| Formula | Symmetry | Functional | Mean atomic volume [Å3/atom] |
|---|---|---|---|
| Fe<sub>6</sub>ZnGe (iron zinc germanide) | P4/mmm | PBEsol | 12 |
| LiIn<sub>2</sub>BiSe<sub>2</sub> (lithium indium bismuth selenide) | I-4m2 | r2SCAN | 30 |